DFT results

| compound | system | functional | remark | isotropic ⁶⁹Ga hyperfine coupling a [MHz] | axial ⁶⁹Ga hyperfine coupling b (A∥ = a + 2b) [MHz] |
|---|---|---|---|---|---|
| wurtzite GaN | Rh replacing Ga, charge -1, spin 3/2, about C3v symmetry, nucleus: Ga with 4 N at 1.95 to 1.97 Å, 5.16 Å from the atom with the most spin | HSE06 | the isotropic part lacks core polarization | -1.88 | 0.19 |